DFT results

## gaseous AlMe(NEt2), name: (diethylamido)(methyl)aluminium
binary-encounter-Bethe (BEB) theory on Hartree-Fock orbitals with an ωB97M-V threshold results
remark: not checked against measurements
total electron-impact ionization cross section at 50 eV: 18.4 Å²
total electron-impact ionization cross section at 70 eV: 19.2 Å²
total electron-impact ionization cross section at 100 eV: 18.5 Å²
total electron-impact ionization cross section at 200 eV: 14.4 Å²
total electron-impact ionization cross section at 500 eV: 8.34 Å²
total electron-impact ionization cross section at 1000 eV: 5.02 Å²

## gaseous Nb(O)Me, name: methyloxoniobium
binary-encounter-Bethe (BEB) theory on Hartree-Fock orbitals with an ωB97M-V threshold results
remark: not checked against measurements; Hartree-Fock's electronic state may differ from DFT's
total electron-impact ionization cross section at 50 eV: 9.06 Å²
total electron-impact ionization cross section at 70 eV: 9.50 Å²
total electron-impact ionization cross section at 100 eV: 9.25 Å²
total electron-impact ionization cross section at 200 eV: 7.41 Å²
total electron-impact ionization cross section at 500 eV: 4.40 Å²
total electron-impact ionization cross section at 1000 eV: 2.68 Å²

## gaseous MoCl(PMe3), name: chloro(trimethylphosphine)molybdenum
binary-encounter-Bethe (BEB) theory on Hartree-Fock orbitals with an ωB97M-V threshold results
remark: not checked against measurements; Hartree-Fock's electronic state may differ from DFT's
total electron-impact ionization cross section at 50 eV: 20.2 Å²
total electron-impact ionization cross section at 70 eV: 21.0 Å²
total electron-impact ionization cross section at 100 eV: 20.1 Å²
total electron-impact ionization cross section at 200 eV: 15.6 Å²
total electron-impact ionization cross section at 500 eV: 9.02 Å²
total electron-impact ionization cross section at 1000 eV: 5.43 Å²

## gaseous Ta(OMe)2, name: dimethoxotantalum
binary-encounter-Bethe (BEB) theory on Hartree-Fock orbitals with an ωB97M-V threshold results
remark: not checked against measurements; Hartree-Fock's electronic state may differ from DFT's; a ground state's spin is unsure
total electron-impact ionization cross section at 50 eV: 13.1 Å²
total electron-impact ionization cross section at 70 eV: 13.8 Å²
total electron-impact ionization cross section at 100 eV: 13.5 Å²
total electron-impact ionization cross section at 200 eV: 10.8 Å²
total electron-impact ionization cross section at 500 eV: 6.47 Å²
total electron-impact ionization cross section at 1000 eV: 3.95 Å²

## gaseous W(CO)4(NH3), name: amminetetracarbonyltungsten
binary-encounter-Bethe (BEB) theory on Hartree-Fock orbitals with an ωB97M-V threshold results
remark: not checked against measurements; Hartree-Fock's electronic state may differ from DFT's
total electron-impact ionization cross section at 50 eV: 17.8 Å²
total electron-impact ionization cross section at 70 eV: 19.3 Å²
total electron-impact ionization cross section at 100 eV: 19.3 Å²
total electron-impact ionization cross section at 200 eV: 16.1 Å²
total electron-impact ionization cross section at 500 eV: 9.81 Å²
total electron-impact ionization cross section at 1000 eV: 6.05 Å²

## gaseous Ni(NMe2), name: (dimethylamido)nickel
binary-encounter-Bethe (BEB) theory on Hartree-Fock orbitals with an ωB97M-V threshold results
remark: not checked against measurements; its ionization threshold is unsure; Hartree-Fock's electronic state may differ from DFT's
total electron-impact ionization cross section at 50 eV: 10.6 Å²
total electron-impact ionization cross section at 70 eV: 11.1 Å²
total electron-impact ionization cross section at 100 eV: 10.9 Å²
total electron-impact ionization cross section at 200 eV: 8.94 Å²
total electron-impact ionization cross section at 500 eV: 5.53 Å²
total electron-impact ionization cross section at 1000 eV: 3.45 Å²

## gaseous Mo(cod)(CO), name: carbonyl(1,5-cyclooctadiene)molybdenum
binary-encounter-Bethe (BEB) theory on Hartree-Fock orbitals with an ωB97M-V threshold results
remark: not checked against measurements; Hartree-Fock's electronic state may differ from DFT's
total electron-impact ionization cross section at 50 eV: 27.3 Å²
total electron-impact ionization cross section at 70 eV: 28.8 Å²
total electron-impact ionization cross section at 100 eV: 27.9 Å²
total electron-impact ionization cross section at 200 eV: 22.2 Å²
total electron-impact ionization cross section at 500 eV: 13.0 Å²
total electron-impact ionization cross section at 1000 eV: 7.91 Å²

## gaseous InMe2(NEt2), name: (diethylamido)dimethylindium
binary-encounter-Bethe (BEB) theory on Hartree-Fock orbitals with an ωB97M-V threshold results
remark: not checked against measurements
total electron-impact ionization cross section at 50 eV: 22.0 Å²
total electron-impact ionization cross section at 70 eV: 23.4 Å²
total electron-impact ionization cross section at 100 eV: 22.8 Å²
total electron-impact ionization cross section at 200 eV: 18.3 Å²
total electron-impact ionization cross section at 500 eV: 10.9 Å²
total electron-impact ionization cross section at 1000 eV: 6.63 Å²

## gaseous Zn(SiH3), name: (silyl)zinc
binary-encounter-Bethe (BEB) theory on Hartree-Fock orbitals with an ωB97M-V threshold results
remark: not checked against measurements
total electron-impact ionization cross section at 50 eV: 8.19 Å²
total electron-impact ionization cross section at 70 eV: 8.14 Å²
total electron-impact ionization cross section at 100 eV: 7.57 Å²
total electron-impact ionization cross section at 200 eV: 5.83 Å²
total electron-impact ionization cross section at 500 eV: 3.52 Å²
total electron-impact ionization cross section at 1000 eV: 2.21 Å²

## gaseous MoCpH2, name: (cyclopentadienyl)dihydridomolybdenum
binary-encounter-Bethe (BEB) theory on Hartree-Fock orbitals with an ωB97M-V threshold results
remark: not checked against measurements; Hartree-Fock's electronic state may differ from DFT's
total electron-impact ionization cross section at 50 eV: 15.5 Å²
total electron-impact ionization cross section at 70 eV: 16.2 Å²
total electron-impact ionization cross section at 100 eV: 15.7 Å²
total electron-impact ionization cross section at 200 eV: 12.4 Å²
total electron-impact ionization cross section at 500 eV: 7.26 Å²
total electron-impact ionization cross section at 1000 eV: 4.40 Å²

## gaseous Mo(CO)4(NMe3), name: tetracarbonyl(trimethylamine)molybdenum
binary-encounter-Bethe (BEB) theory on Hartree-Fock orbitals with an ωB97M-V threshold results
remark: not checked against measurements; Hartree-Fock's electronic state may differ from DFT's
total electron-impact ionization cross section at 50 eV: 23.7 Å²
total electron-impact ionization cross section at 70 eV: 25.9 Å²
total electron-impact ionization cross section at 100 eV: 25.9 Å²
total electron-impact ionization cross section at 200 eV: 21.5 Å²
total electron-impact ionization cross section at 500 eV: 13.0 Å²
total electron-impact ionization cross section at 1000 eV: 8.02 Å²

## gaseous GaH(NH2), name: amidohydridogallium
binary-encounter-Bethe (BEB) theory on Hartree-Fock orbitals with an ωB97M-V threshold results
remark: not checked against measurements
total electron-impact ionization cross section at 50 eV: 5.93 Å²
total electron-impact ionization cross section at 70 eV: 6.19 Å²
total electron-impact ionization cross section at 100 eV: 6.01 Å²
total electron-impact ionization cross section at 200 eV: 4.88 Å²
total electron-impact ionization cross section at 500 eV: 3.05 Å²
total electron-impact ionization cross section at 1000 eV: 1.93 Å²

## gaseous Sc(SH), name: (sulfanyl)scandium
binary-encounter-Bethe (BEB) theory on Hartree-Fock orbitals with an ωB97M-V threshold results
remark: not checked against measurements; Hartree-Fock's electronic state may differ from DFT's; a ground state's spin is unsure; spin-contaminated
total electron-impact ionization cross section at 50 eV: 9.20 Å²
total electron-impact ionization cross section at 70 eV: 8.96 Å²
total electron-impact ionization cross section at 100 eV: 8.22 Å²
total electron-impact ionization cross section at 200 eV: 6.08 Å²
total electron-impact ionization cross section at 500 eV: 3.42 Å²
total electron-impact ionization cross section at 1000 eV: 2.04 Å²

## gaseous Pt(allyl)2, name: bis(allyl)platinum
binary-encounter-Bethe (BEB) theory on Hartree-Fock orbitals with an ωB97M-V threshold results
remark: not checked against measurements; Hartree-Fock's electronic state may differ from DFT's
total electron-impact ionization cross section at 50 eV: 19.8 Å²
total electron-impact ionization cross section at 70 eV: 20.9 Å²
total electron-impact ionization cross section at 100 eV: 20.4 Å²
total electron-impact ionization cross section at 200 eV: 16.2 Å²
total electron-impact ionization cross section at 500 eV: 9.59 Å²
total electron-impact ionization cross section at 1000 eV: 5.83 Å²

## gaseous WMe3, name: trimethyltungsten
binary-encounter-Bethe (BEB) theory on Hartree-Fock orbitals with an ωB97M-V threshold results
remark: not checked against measurements; Hartree-Fock's electronic state may differ from DFT's
total electron-impact ionization cross section at 50 eV: 14.6 Å²
total electron-impact ionization cross section at 70 eV: 15.1 Å²
total electron-impact ionization cross section at 100 eV: 14.5 Å²
total electron-impact ionization cross section at 200 eV: 11.3 Å²
total electron-impact ionization cross section at 500 eV: 6.55 Å²
total electron-impact ionization cross section at 1000 eV: 3.95 Å²

## gaseous Zr(NMe2)2(OH), name: bis(dimethylamido)(hydroxo)zirconium
binary-encounter-Bethe (BEB) theory on Hartree-Fock orbitals with an ωB97M-V threshold results
remark: not checked against measurements; Hartree-Fock's electronic state may differ from DFT's
total electron-impact ionization cross section at 50 eV: 20.9 Å²
total electron-impact ionization cross section at 70 eV: 22.2 Å²
total electron-impact ionization cross section at 100 eV: 21.7 Å²
total electron-impact ionization cross section at 200 eV: 17.4 Å²
total electron-impact ionization cross section at 500 eV: 10.3 Å²
total electron-impact ionization cross section at 1000 eV: 6.25 Å²